Formula & Case & Theory & Remark & Bader atomic charge q(Zn) in the electronic ground state [e] & Final-state Bader charge of Zn, including the core-hole charge [e] \\
\hline
hydroxyl-terminated wurtzite ZnO(0001) with bridging OH at a surface density of 5.6 nm⁻² & surface Zn atom (bonded to 4 O, and to Cl of the adsorbate; 1.0 Å below the adsorbate-free surface's top heavy atom) beside intact adsorbed BCl3, coverage 0.92 per nm² & r2SCAN on r2SCAN+rVV10 geometries & the slab has an unscreened polarization field; at best metastable, as a reacted form is lower; a bond of the surface opens & 1.35 & 1.92 \\